Simulation summary

1. one-third dissociated H2S monolayer on zinc-blende ZnS(110) (one molecule per surface Zn, fragments SH and H), band of the S-H stretch of weakly hydrogen-bonded SH2 bonded to Zn (the 2nd highest in wavenumber of 3 such; one mode per cell) at the reacting site before the step S-H* + SiMe3(NMe2) → S-SiMe3* + HNMe2, 1.2 nm² supercell: rev-vdW-DF2 harmonic wavenumber 2286 cm-1
2. Ar at the Σ17 (530)[001] symmetric tilt grain boundary in bcc Mo, one solute atom per 0.87 nm²: r2SCAN meta-GGA (remark: not checked against measurements) E_seg^FS (substitutional site in bulk Mo → as-cleaved surface site, negative = bound) -7.01 eV
3. rutile titanium dioxide, Cu_Ti, M_tot = 3 μ_B at q = 0, M_tot = 2 μ_B at q = -1: DD-r2SCAN (remark: the same atoms are lower as another defect; depends on the cell's size; from an extrapolated curve; such barriers missed their lab check, and real ones can be far lower) ΔE_b for electron capture, q = 0 (classical, from potential energy curves along the configuration coordinate) 1.20 eV, activation barrier for capture of an electron at charge 0, Marcus model 0.72 eV
4. slab of Si(100)-(2×1) with each dimer atom capped by one H and HF subsequently added at an areal density of 2.5 nm⁻², recoil ejection of H from the surface, 1.18 nm² slab at 0 K, H launched at 3.707 eV along the outward normal from 0.31 Å below the top atom, 1 bond to substrate Si, single run: r2SCAN molecular dynamics peak restoring force on H 2.97 eV/Å, vertical rise Δz of H at maximum force 0.53 Å, ejection angle from the surface normal as the H clears the surface 25 °, surface-parallel component of the H kinetic energy at escape 0.04 eV, kinetic energy E_k of the slab as the hydrogen atom comes free of the surface 0.03 eV, largest slab-atom displacement at the moment the ejected H comes clear 0.07 Å
5. single Cr atom adsorbed at an A-type, square-microfaceted step of Pd(111): transition-state theory on PBEsol (remark: the same calculation in r2SCAN+rVV10 missed its lab check on barriers; the prefactor is assumed, and may be tenfold off; only a scale, as the barrier is under 3 kT) per-path rate constant for interlayer exchange down the step at 400 °C 1.5e+11 s⁻¹
6. Si/Ce co-substituted Pca2₁ HfO2 (Si on 3.12% of cation sites, Ce on 3.12% of cation sites), zero external stress, random alloy modelled by one Hf30SiCeO64 SQS: r2SCAN+rVV10 (remark: not checked against measurements) computed band gap E_g (counting any defect levels) 2.33 eV
7. thermal ALD of Mo5Si3 on Si-terminated Mo5Si3(110) from MoBr4, then SiH4, doses: 10 Pa for 2 s then 100 Pa for 10 s, with 5 s purges: a mean-field microkinetic model on RPBE//rev-vdW-DF2 (worse than guessing on published processes) (remark: this model missed its lab check; growth from the precursor alone may be false; some by-products' volatility is assumed; no growth of Mo5Si3; that may be false, as this functional puts deposition too far uphill) net Mo growth per cycle at 100 °C 0.00 atoms/nm², net Si growth per cycle at 100 °C 0.00 atoms/nm², net Mo growth per cycle at 200 °C 0.00 atoms/nm², net Si growth per cycle at 200 °C 0.00 atoms/nm²
8. Cu(100) (clean surface), ordered monolayer of the carboxylic acid C12H25NO2 (R-COOH → RCOO* + ½ H2, R = 11-aminoundecyl), Γ = 3.94 molecules nm⁻², 1/cell: optB88-vdW on rev-vdW-DF2 geometries (remark: this kind of calculation missed its lab check; such changes were mostly too negative; noisy by about 0.05 eV) change in work function after coating (Δφ) -0.52 eV